{"formula": "monoclinic Cr3Te2Se2", "sg": "No. 12", "case": "no spin", "xc": "DFT (PBEsol)", "volume [Å³/atom]": 17.6}